Computed values

Task: estimate the DFT-HSE06 result for rhombohedral SrCu<sub>4</sub>Ag (R3m).
Answer: speed of sound (shear waves, polycrystal) 1.639 km s⁻¹ and Debye temperature from elastic wave velocities 210.7 K

Task: estimate the MACE-MPA-0 (machine-learned potential) result for orthorhombic Ta<sub>3</sub>WNi<sub>2</sub> (Fmm2).
Answer: speed of sound (shear waves, polycrystal) 2.141 km s⁻¹ and Debye temperature from elastic wave velocities 289.9 K